Relaxed structures from a DFT study of Al(CH3)2 adsorbed on Al/Ni-terminated NiAl(110) precovered with 3.0 Me-amd per nm²

They can include metastable forms and reference structures, such as a clean host or a free molecule. Learned potentials proposed many of the starting structures, and made any amorphous part.

A slab (Al57C22H51N10Ni56), relaxed in rev-vdW-DF2 with the first 56 atoms held:
196
Lattice="14.112 0 0 -4.704 11.6418 0 0 0 25" pbc="T T F"
Ni 0 0 6
Ni 7.056 0 6
Al 4.704 0.832 6
Al 11.76 0.832 6
Ni 2.352 1.663 6
Ni 9.408 1.663 6
Al 0 2.495 6
Al 7.056 2.495 6
Ni 4.704 3.326 6
Ni 11.76 3.326 6
Al 2.352 4.158 6
Al 9.408 4.158 6
Ni 0 4.989 6
Ni 7.056 4.989 6
Al -2.352 5.821 6
Al 4.704 5.821 6
Ni 2.352 6.652 6
Ni 9.408 6.652 6
Al 0 7.484 6
Al 7.056 7.484 6
Ni -2.352 8.316 6
Ni 4.704 8.316 6
Al 2.352 9.147 6
Al 9.408 9.147 6
Ni 0 9.979 6
Ni 7.056 9.979 6
Al -2.352 10.81 6
Al 4.704 10.81 6
Ni 3.528 0 8.037
Ni 10.584 0 8.037
Al 1.176 0.832 8.037
Al 8.232 0.832 8.037
Ni 5.88 1.663 8.037
Ni 12.936 1.663 8.037
Al 3.528 2.495 8.037
Al 10.584 2.495 8.037
Ni 1.176 3.326 8.037
Ni 8.232 3.326 8.037
Al -1.176 4.158 8.037
Al 5.88 4.158 8.037
Ni 3.528 4.989 8.037
Ni 10.584 4.989 8.037
Al 1.176 5.821 8.037
Al 8.232 5.821 8.037
Ni -1.176 6.652 8.037
Ni 5.88 6.652 8.037
Al 3.528 7.484 8.037
Al 10.584 7.484 8.037
Ni 1.176 8.316 8.037
Ni 8.232 8.316 8.037
Al -1.176 9.147 8.037
Al 5.88 9.147 8.037
Ni -3.528 9.979 8.037
Ni 3.528 9.979 8.037
Al 1.176 10.81 8.037
Al 8.232 10.81 8.037
Ni 7.082 0.006 9.991
Al 4.703 0.815 10.008
Al 11.775 0.83 10.02
Ni 2.376 1.66 10.035
Al -0.001 2.486 10.013
Al 7.063 2.496 10.042
Ni 11.733 3.294 10.03
Al 2.34 4.138 10.021
Al 9.41 4.173 10.002
Ni 7.043 4.984 10.033
Al 11.754 5.805 10.013
Al 9.404 9.141 10.031
Al 4.718 10.813 10.023
Ni -4.697 11.63 10.012
Ni 9.42 1.67 10.13
Ni 4.698 3.316 10.131
Ni 0.019 5.005 10.056
Al 4.708 5.827 10.069
Ni 9.431 6.685 10.06
Al 0.029 7.493 10.111
Al 7.073 7.485 10.06
Ni -2.353 8.309 10.149
Al 2.339 9.126 10.091
Ni -0.022 9.933 10.097
Ni 7.052 9.944 10.053
Al -2.349 10.797 10.052
Ni 2.35 6.657 10.153
Ni 4.723 8.321 10.182
Ni 3.553 0.007 11.927
Ni 10.605 0.022 11.888
Ni 5.878 1.634 11.875
Ni 12.957 1.654 11.925
Ni 1.168 3.281 11.916
Ni 8.271 3.374 11.88
Ni 3.464 4.933 11.896
Ni 10.569 4.951 11.914
Ni -1.236 6.597 11.897
Ni 5.951 6.617 11.948
Ni -3.584 9.982 11.927
Ni 3.562 10.071 11.906
Ni 8.283 8.352 12.04
Al 1.199 10.858 12.039
Al 1.19 0.816 12.119
Al -1.207 4.122 12.061
Al 8.258 5.842 12.115
Al 8.217 10.834 12.113
Ni 1.198 8.324 12.16
Al 1.131 5.761 12.316
Al 3.594 7.468 12.286
Al 8.248 0.892 12.42
Al 3.529 2.473 12.442
Al 10.599 2.49 12.416
Al 5.88 4.113 12.36
Al 10.603 7.435 12.352
Al -1.247 9.153 12.388
Al 5.92 9.182 12.367
N 1.253 8.226 14.126
H 3.494 5.33 14.184
N 0.735 5.983 14.226
N 4.2 7.3 14.175
N 5.847 3.737 14.319
H 7.826 4.407 14.341
N 5.405 9.266 14.285
N 8.362 1.279 14.384
N 10.485 2.236 14.375
N 3.784 2.642 14.409
H 12.477 2.849 14.448
H 0.528 3.921 14.409
N 10.789 7.541 14.401
Al 8.893 8.657 14.368
N -1.735 9.257 14.394
H 2.795 9.614 14.403
H -0.728 11.094 14.392
H 6.148 11.213 14.355
H 6.357 0.716 14.475
H 1.961 1.635 14.63
H 9.892 5.636 14.588
H 1.183 10.284 14.556
H 11.641 5.659 14.832
C 0.901 7.166 14.84
C 1.785 9.398 14.791
C 3.839 6.092 14.905
C 4.761 8.281 14.903
H -3.899 10.929 14.856
H 8.489 11.173 14.946
C 9.423 1.769 15.039
C 4.837 3.201 15.019
C 0.454 4.816 15.047
C 10.711 6.211 15.042
C 11.68 2.561 15.148
C 7.005 4.236 15.057
C -2.52 8.445 15.068
C -1.221 10.424 15.116
C 5.775 10.447 15.056
C 7.201 0.872 15.167
C 9.285 10.456 15.21
C 2.724 2.113 15.261
H 6.983 7.17 15.3
H 4.707 5.69 15.444
H -0.557 4.83 15.492
H 6.802 5.19 15.569
H 3.03 6.258 15.632
H 4.905 10.871 15.58
H -2.045 10.989 15.57
H 12.062 1.695 15.718
H 2.679 11.575 15.722
H 2.218 2.898 15.846
H 7.382 3.518 15.8
C 7.879 7.616 15.751
H 6.57 10.235 15.791
H 6.885 1.634 15.891
H 11.516 3.398 15.852
H 1.185 4.706 15.87
H 1.849 9.305 15.888
H -0.508 10.147 15.908
H 3.099 1.358 15.972
H 10.547 6.265 16.129
H 8.448 6.797 16.217
C 0.655 7.241 16.333
H 9.307 10.395 16.316
C 4.636 8.232 16.407
C 4.835 3.246 16.533
C 9.47 1.79 16.552
H -0.205 6.609 16.594
H 7.559 8.289 16.565
C -2.658 8.533 16.573
H 3.585 8.101 16.705
H 0.442 8.26 16.669
H 5.199 7.374 16.804
H 10.354 1.241 16.911
H 9.574 2.825 16.918
H 3.898 3.698 16.891
H 5.666 3.826 16.942
H 1.508 6.86 16.919
H 10.483 8.142 16.899
H 5.026 9.133 16.888
H -2.584 9.571 16.915
H 8.587 1.347 17.017
H 4.876 2.232 16.962
H -1.867 7.962 17.081

A slab (Al57C22H51N10Ni56), relaxed in rev-vdW-DF2 with the first 56 atoms held:
196
Lattice="14.112 0 0 -4.704 11.6418 0 0 0 25" pbc="T T F"
Ni 0 0 6
Ni 7.056 0 6
Al 4.704 0.832 6
Al 11.76 0.832 6
Ni 2.352 1.663 6
Ni 9.408 1.663 6
Al 0 2.495 6
Al 7.056 2.495 6
Ni 4.704 3.326 6
Ni 11.76 3.326 6
Al 2.352 4.158 6
Al 9.408 4.158 6
Ni 0 4.989 6
Ni 7.056 4.989 6
Al -2.352 5.821 6
Al 4.704 5.821 6
Ni 2.352 6.652 6
Ni 9.408 6.652 6
Al 0 7.484 6
Al 7.056 7.484 6
Ni -2.352 8.316 6
Ni 4.704 8.316 6
Al 2.352 9.147 6
Al 9.408 9.147 6
Ni 0 9.979 6
Ni 7.056 9.979 6
Al -2.352 10.81 6
Al 4.704 10.81 6
Ni 3.528 0 8.037
Ni 10.584 0 8.037
Al 1.176 0.832 8.037
Al 8.232 0.832 8.037
Ni 5.88 1.663 8.037
Ni 12.936 1.663 8.037
Al 3.528 2.495 8.037
Al 10.584 2.495 8.037
Ni 1.176 3.326 8.037
Ni 8.232 3.326 8.037
Al -1.176 4.158 8.037
Al 5.88 4.158 8.037
Ni 3.528 4.989 8.037
Ni 10.584 4.989 8.037
Al 1.176 5.821 8.037
Al 8.232 5.821 8.037
Ni -1.176 6.652 8.037
Ni 5.88 6.652 8.037
Al 3.528 7.484 8.037
Al 10.584 7.484 8.037
Ni 1.176 8.316 8.037
Ni 8.232 8.316 8.037
Al -1.176 9.147 8.037
Al 5.88 9.147 8.037
Ni -3.528 9.979 8.037
Ni 3.528 9.979 8.037
Al 1.176 10.81 8.037
Al 8.232 10.81 8.037
Ni 7.081 0.009 9.991
Al 4.702 0.817 10.008
Al 11.773 0.832 10.02
Ni 2.374 1.662 10.034
Al -0.002 2.488 10.013
Al 7.062 2.498 10.042
Ni 11.731 3.296 10.03
Al 2.339 4.14 10.021
Al 9.409 4.174 10.003
Ni 7.041 4.986 10.033
Al 11.752 5.806 10.013
Al 9.402 9.142 10.031
Al 4.716 10.815 10.023
Ni -4.699 11.632 10.012
Ni 9.419 1.673 10.13
Ni 4.696 3.318 10.131
Ni 0.018 5.007 10.056
Al 4.707 5.828 10.069
Ni 9.429 6.686 10.06
Al 0.027 7.495 10.111
Al 7.071 7.487 10.059
Ni -2.355 8.311 10.149
Al 2.338 9.129 10.091
Ni -0.023 9.935 10.098
Ni 7.05 9.946 10.053
Al -2.351 10.799 10.052
Ni 2.348 6.66 10.153
Ni 4.721 8.323 10.183
Ni 3.551 0.011 11.927
Ni 10.603 0.025 11.888
Ni 5.875 1.638 11.875
Ni 12.955 1.656 11.924
Ni 1.166 3.285 11.916
Ni 8.268 3.377 11.881
Ni 3.461 4.938 11.897
Ni 10.567 4.955 11.915
Ni -1.24 6.6 11.898
Ni 5.948 6.621 11.946
Ni -3.587 9.985 11.926
Ni 3.56 10.074 11.906
Ni 8.278 8.354 12.039
Al 1.197 10.862 12.039
Al 1.188 0.819 12.118
Al -1.209 4.124 12.061
Al 8.255 5.844 12.115
Al 8.215 10.837 12.113
Ni 1.194 8.33 12.16
Al 1.128 5.765 12.317
Al 3.591 7.47 12.287
Al 8.245 0.895 12.418
Al 3.527 2.477 12.441
Al 10.596 2.493 12.415
Al 5.876 4.117 12.362
Al 10.599 7.438 12.353
Al -1.25 9.156 12.387
Al 5.917 9.185 12.368
N 1.244 8.234 14.125
H 3.482 5.337 14.191
N 0.725 5.992 14.225
N 4.19 7.307 14.178
N 5.839 3.747 14.322
H 7.811 4.437 14.347
N 5.396 9.273 14.285
N 8.355 1.288 14.382
N 10.482 2.238 14.374
N 3.777 2.65 14.409
H 12.478 2.835 14.447
H 0.517 3.929 14.41
N 10.781 7.549 14.402
Al 8.884 8.664 14.367
N -1.744 9.266 14.393
H 2.784 9.623 14.406
H -0.737 11.103 14.386
H 6.139 11.22 14.351
H 6.35 0.727 14.47
H 1.947 1.656 14.627
H 9.881 5.646 14.595
H 1.171 10.293 14.554
H 11.631 5.668 14.835
C 0.889 7.175 14.839
C 1.773 9.406 14.791
C 3.827 6.101 14.911
C 4.75 8.29 14.904
H -3.911 10.938 14.854
H 8.475 11.18 14.938
C 9.416 1.778 15.038
C 4.83 3.208 15.02
C 0.44 4.826 15.047
C 10.702 6.222 15.046
C 11.677 2.559 15.147
C 6.994 4.251 15.062
C -2.53 8.456 15.068
C -1.233 10.436 15.111
C 5.764 10.456 15.054
C 7.192 0.884 15.163
C 9.272 10.465 15.206
C 2.713 2.127 15.26
H 6.973 7.179 15.3
H -0.574 4.84 15.485
H 4.692 5.7 15.454
H 6.782 5.199 15.582
H 3.016 6.27 15.636
H 4.893 10.881 15.574
H -2.059 11.003 15.56
H 12.05 1.693 15.724
H 2.668 11.589 15.721
H 2.212 2.915 15.845
H 11.518 3.401 15.845
H 7.38 3.53 15.799
C 7.869 7.625 15.751
H 6.557 10.246 15.79
H 6.875 1.649 15.885
H 1.166 4.717 15.873
H 1.834 9.315 15.888
H -0.523 10.163 15.908
H 3.081 1.368 15.969
H 10.541 6.278 16.134
H 8.437 6.806 16.219
C 0.636 7.252 16.331
H 9.289 10.406 16.312
C 4.623 8.245 16.409
C 4.827 3.249 16.535
C 9.46 1.807 16.55
H -0.225 6.621 16.588
H 7.548 8.3 16.564
C -2.672 8.551 16.572
H 3.572 8.115 16.705
H 0.421 8.271 16.664
H 5.186 7.388 16.809
H 10.337 1.251 16.915
H 9.573 2.843 16.911
H 3.894 3.71 16.894
H 5.664 3.818 16.947
H 1.487 6.872 16.921
H 10.469 8.159 16.897
H 5.012 9.148 16.887
H -2.603 9.591 16.909
H 8.571 1.374 17.016
H 4.855 2.232 16.96
H -1.881 7.984 17.085

A slab (Al57C22H51N10Ni56), relaxed in rev-vdW-DF2 with the first 56 atoms held:
196
Lattice="14.112 0 0 -4.704 11.6418 0 0 0 25" pbc="T T F"
Ni 0 0 6
Ni 7.056 0 6
Al 4.704 0.832 6
Al 11.76 0.832 6
Ni 2.352 1.663 6
Ni 9.408 1.663 6
Al 0 2.495 6
Al 7.056 2.495 6
Ni 4.704 3.326 6
Ni 11.76 3.326 6
Al 2.352 4.158 6
Al 9.408 4.158 6
Ni 0 4.989 6
Ni 7.056 4.989 6
Al -2.352 5.821 6
Al 4.704 5.821 6
Ni 2.352 6.652 6
Ni 9.408 6.652 6
Al 0 7.484 6
Al 7.056 7.484 6
Ni -2.352 8.316 6
Ni 4.704 8.316 6
Al 2.352 9.147 6
Al 9.408 9.147 6
Ni 0 9.979 6
Ni 7.056 9.979 6
Al -2.352 10.81 6
Al 4.704 10.81 6
Ni 3.528 0 8.037
Ni 10.584 0 8.037
Al 1.176 0.832 8.037
Al 8.232 0.832 8.037
Ni 5.88 1.663 8.037
Ni 12.936 1.663 8.037
Al 3.528 2.495 8.037
Al 10.584 2.495 8.037
Ni 1.176 3.326 8.037
Ni 8.232 3.326 8.037
Al -1.176 4.158 8.037
Al 5.88 4.158 8.037
Ni 3.528 4.989 8.037
Ni 10.584 4.989 8.037
Al 1.176 5.821 8.037
Al 8.232 5.821 8.037
Ni -1.176 6.652 8.037
Ni 5.88 6.652 8.037
Al 3.528 7.484 8.037
Al 10.584 7.484 8.037
Ni 1.176 8.316 8.037
Ni 8.232 8.316 8.037
Al -1.176 9.147 8.037
Al 5.88 9.147 8.037
Ni -3.528 9.979 8.037
Ni 3.528 9.979 8.037
Al 1.176 10.81 8.037
Al 8.232 10.81 8.037
Ni 0.018 0.006 10.039
Ni 7.087 0.016 10.009
Al 4.715 0.834 10.004
Al 11.761 0.817 10.016
Al -0.008 2.49 10.012
Al 7.056 2.5 10.037
Ni 4.68 3.314 10.017
Ni 11.725 3.295 10.011
Al 2.347 4.154 10.018
Al 9.395 4.15 10.014
Ni 0.017 5.013 10.036
Ni 7.056 5.006 9.999
Al 11.75 5.809 10.023
Al 7.078 7.49 10.028
Ni 7.053 9.941 10.047
Al 4.716 10.816 10.021
Ni 2.356 1.658 10.136
Al 4.707 5.828 10.062
Ni 9.431 6.676 10.07
Al 0.033 7.498 10.128
Al 2.341 9.128 10.087
Al 9.403 9.14 10.055
Ni -0.01 9.945 10.08
Al -2.353 10.799 10.061
Ni 9.406 1.665 10.165
Ni 2.36 6.661 10.183
Ni -2.356 8.309 10.182
Ni 4.716 8.321 10.155
Ni 3.578 0.03 11.893
Ni 10.599 0 11.903
Ni 12.935 1.638 11.893
Ni 5.85 1.684 11.911
Ni 1.154 3.324 11.878
Ni 8.227 3.353 11.918
Ni 3.483 4.925 11.916
Ni 10.555 4.923 11.905
Ni -1.238 6.595 11.905
Ni 5.985 6.651 11.919
Ni -3.574 10.002 11.94
Ni 3.564 10.062 11.91
Ni 8.213 8.276 12.046
Al 1.205 10.874 12.042
Al -1.209 4.11 12.053
Al 5.869 4.152 12.093
Al 8.266 5.791 12.124
Al 8.221 10.794 12.113
Ni 1.258 8.317 12.171
Al 1.128 5.777 12.328
Al 3.641 7.46 12.324
Al -1.195 9.178 12.335
Al 5.873 9.199 12.341
Al 1.18 0.848 12.406
Al 8.238 0.872 12.424
Al 10.601 2.474 12.415
Al 10.567 7.461 12.386
Al 3.511 2.488 12.468
H 3.472 5.291 14.143
N 1.352 8.22 14.141
H 10.379 5.367 14.322
N 0.81 5.981 14.253
N 4.219 7.244 14.273
N -2.888 7.28 14.263
N -1.659 9.242 14.272
H -1.003 11.225 14.326
H 6.29 0.895 14.441
N 1.257 1.132 14.374
N 8.328 1.336 14.363
N 3.274 2.303 14.438
N 10.461 2.259 14.376
H 0.574 3.915 14.377
Al 7.577 7.915 14.353
N 5.664 9.061 14.389
H 2.858 9.657 14.383
H 13.461 0.285 14.451
H 12.483 2.752 14.481
H 6.475 10.998 14.547
H 1.229 10.277 14.594
H 5.113 3.273 14.663
H 6.519 5.466 14.745
C 1.866 9.404 14.804
C 3.837 5.989 14.92
C 1.026 7.158 14.868
C -2.247 8.241 14.937
C 9.363 1.867 15.025
C 10.85 6.087 15.013
C 4.877 8.122 15.005
C -1.308 10.436 15.036
H 4.777 10.871 15.022
C 0.165 0.547 15.142
C 7.122 1.087 15.139
C 2.245 1.714 15.061
C 0.589 4.786 15.055
C 5.751 10.363 15.08
C 11.631 2.62 15.166
H 8.198 5.572 15.225
C 7.244 6.127 15.242
C 4.325 2.834 15.293
H 4.708 5.532 15.402
H 11.738 5.594 15.441
H 9.56 9.228 15.351
H -0.371 4.799 15.602
H -2.168 10.807 15.612
H 11.494 3.559 15.726
H 3.043 6.109 15.665
C 8.576 8.946 15.748
H -0.472 10.268 15.736
H -4.24 11.267 15.664
H 7.226 0.212 15.809
H 6.846 1.956 15.752
H 1.401 4.618 15.789
H 10.141 6.308 15.828
H -0.249 1.251 15.879
H 11.902 1.824 15.878
H 4.792 2.048 15.907
H 1.966 9.302 15.896
H 3.956 3.614 15.98
H 8.097 9.873 16.093
H 6.063 10.272 16.13
H 6.966 6.238 16.307
C 0.911 7.243 16.378
C -2.23 8.191 16.448
C 9.249 2.046 16.522
C 4.831 8.112 16.515
C 2.24 1.709 16.576
H 8.723 8.304 16.635
H 8.549 2.871 16.738
H 0.496 8.205 16.694
H 0.261 6.451 16.765
H -1.913 7.2 16.797
H -3.243 8.362 16.841
H 1.888 7.13 16.874
H 4.492 7.149 16.908
H 5.818 8.332 16.945
H -1.565 8.939 16.887
H 4.132 8.89 16.867
H 1.439 1.101 17.001
H 8.845 1.144 17.005
H 3.195 1.321 16.96
H 10.203 2.29 16.993
H 2.138 2.734 16.968

A slab (Al57C22H51N10Ni56), relaxed in rev-vdW-DF2 with the first 56 atoms held:
196
Lattice="14.112 0 0 -4.704 11.6418 0 0 0 25" pbc="T T F"
Ni 0 0 6
Ni 7.056 0 6
Al 4.704 0.832 6
Al 11.76 0.832 6
Ni 2.352 1.663 6
Ni 9.408 1.663 6
Al 0 2.495 6
Al 7.056 2.495 6
Ni 4.704 3.326 6
Ni 11.76 3.326 6
Al 2.352 4.158 6
Al 9.408 4.158 6
Ni 0 4.989 6
Ni 7.056 4.989 6
Al -2.352 5.821 6
Al 4.704 5.821 6
Ni 2.352 6.652 6
Ni 9.408 6.652 6
Al 0 7.484 6
Al 7.056 7.484 6
Ni -2.352 8.316 6
Ni 4.704 8.316 6
Al 2.352 9.147 6
Al 9.408 9.147 6
Ni 0 9.979 6
Ni 7.056 9.979 6
Al -2.352 10.81 6
Al 4.704 10.81 6
Ni 3.528 0 8.037
Ni 10.584 0 8.037
Al 1.176 0.832 8.037
Al 8.232 0.832 8.037
Ni 5.88 1.663 8.037
Ni 12.936 1.663 8.037
Al 3.528 2.495 8.037
Al 10.584 2.495 8.037
Ni 1.176 3.326 8.037
Ni 8.232 3.326 8.037
Al -1.176 4.158 8.037
Al 5.88 4.158 8.037
Ni 3.528 4.989 8.037
Ni 10.584 4.989 8.037
Al 1.176 5.821 8.037
Al 8.232 5.821 8.037
Ni -1.176 6.652 8.037
Ni 5.88 6.652 8.037
Al 3.528 7.484 8.037
Al 10.584 7.484 8.037
Ni 1.176 8.316 8.037
Ni 8.232 8.316 8.037
Al -1.176 9.147 8.037
Al 5.88 9.147 8.037
Ni -3.528 9.979 8.037
Ni 3.528 9.979 8.037
Al 1.176 10.81 8.037
Al 8.232 10.81 8.037
Ni 7.081 0.008 9.991
Al 4.702 0.816 10.008
Al 11.774 0.831 10.02
Ni 2.375 1.661 10.035
Al -0.001 2.487 10.013
Al 7.063 2.497 10.042
Ni 11.732 3.295 10.03
Al 2.339 4.139 10.021
Al 9.409 4.174 10.003
Ni 7.042 4.985 10.033
Al 11.753 5.806 10.013
Al 9.403 9.142 10.031
Al 4.717 10.814 10.023
Ni -4.698 11.631 10.012
Ni 9.419 1.672 10.13
Ni 4.697 3.317 10.131
Ni 0.018 5.006 10.056
Al 4.707 5.828 10.069
Ni 9.43 6.686 10.06
Al 0.028 7.494 10.111
Al 7.072 7.486 10.06
Ni -2.354 8.31 10.149
Al 2.338 9.128 10.091
Ni -0.023 9.934 10.098
Ni 7.051 9.946 10.053
Al -2.35 10.798 10.052
Ni 2.349 6.659 10.153
Ni 4.721 8.323 10.182
Ni 3.552 0.009 11.927
Ni 10.604 0.024 11.888
Ni 5.876 1.637 11.875
Ni 12.956 1.656 11.924
Ni 1.167 3.284 11.916
Ni 8.269 3.376 11.881
Ni 3.462 4.936 11.897
Ni 10.567 4.953 11.914
Ni -1.238 6.599 11.897
Ni 5.949 6.62 11.947
Ni -3.586 9.983 11.927
Ni 3.561 10.073 11.906
Ni 8.28 8.354 12.039
Al 1.198 10.86 12.039
Al 1.189 0.818 12.119
Al -1.208 4.123 12.061
Al 8.256 5.843 12.114
Al 8.216 10.836 12.113
Ni 1.196 8.328 12.16
Al 1.13 5.764 12.317
Al 3.592 7.47 12.287
Al 8.246 0.894 12.419
Al 3.528 2.475 12.441
Al 10.598 2.492 12.415
Al 5.878 4.115 12.362
Al 10.6 7.436 12.351
Al -1.249 9.155 12.388
Al 5.918 9.184 12.367
N 1.249 8.232 14.125
H 3.487 5.335 14.189
N 0.731 5.989 14.227
N 4.195 7.305 14.177
N 5.841 3.744 14.322
H 7.814 4.433 14.345
N 5.4 9.271 14.284
N 8.358 1.286 14.383
N 10.484 2.237 14.374
N 3.78 2.646 14.409
H 12.48 2.834 14.447
H 0.525 3.927 14.41
N 10.785 7.541 14.4
Al 8.889 8.661 14.367
N -1.741 9.258 14.395
H 2.79 9.621 14.405
H -0.739 11.098 14.39
H 6.143 11.218 14.351
H 6.353 0.724 14.471
H 1.952 1.647 14.627
H 9.885 5.637 14.585
H 1.177 10.291 14.553
H 11.633 5.66 14.838
C 0.896 7.173 14.84
C 1.779 9.404 14.791
H -3.903 10.935 14.849
C 3.833 6.098 14.91
C 4.755 8.288 14.903
C 9.419 1.776 15.038
C 4.832 3.205 15.02
C 0.449 4.823 15.048
C 10.702 6.213 15.043
H 8.484 11.174 14.951
C 11.68 2.557 15.147
C 6.996 4.248 15.061
C -2.525 8.445 15.068
C -1.229 10.427 15.116
C 5.77 10.454 15.054
C 7.196 0.881 15.164
C 9.284 10.459 15.209
C 2.718 2.119 15.26
H 6.977 7.176 15.297
H -0.564 4.836 15.489
H 4.699 5.697 15.45
H 6.786 5.196 15.582
H 3.023 6.267 15.636
H 4.899 10.879 15.575
H -2.053 10.989 15.572
H 12.053 1.691 15.723
C 7.872 7.622 15.75
H 2.672 11.586 15.722
H 2.215 2.905 15.847
H 11.521 3.4 15.845
H 7.382 3.527 15.798
H 6.564 10.243 15.789
H 6.878 1.645 15.887
H 1.177 4.714 15.873
H 1.84 9.313 15.887
H -0.513 10.152 15.906
H 3.089 1.36 15.967
H 10.532 6.268 16.128
H 8.44 6.803 16.218
C 0.648 7.249 16.332
H 9.313 10.398 16.314
C 4.63 8.242 16.408
C 4.83 3.245 16.535
C 9.464 1.803 16.551
H -0.204 6.61 16.595
H 7.551 8.297 16.562
C -2.662 8.528 16.574
H 3.579 8.114 16.705
H 0.425 8.268 16.665
H 5.19 7.383 16.807
H 10.34 1.244 16.914
H 9.58 2.838 16.913
H 3.897 3.707 16.893
H 5.667 3.815 16.946
H 1.506 6.881 16.92
H 10.468 8.16 16.895
H 5.022 9.143 16.887
H -2.56 9.56 16.925
H 8.575 1.372 17.017
H 4.858 2.229 16.96
H -1.889 7.929 17.078
